Calculated properties

r2SCAN with semicore states predicts that a Ga atom (bonded to 4 O at 1.82 to 1.88 Å) (the higher in coupling of 2 such) in InGaZnO₄ (amorphous, quench rate = 3 K/ps) (defect-free quenched configuration #8) (remark: such values missed their lab check; a learned potential made the glass) has a quadrupole coupling C_Q of ⁷¹Ga of 18.8 MHz.